Computed values

DFT (PBE) gives tetragonal GePt2Si (P4/mmm) a volume of 15.9 Å³ per atom.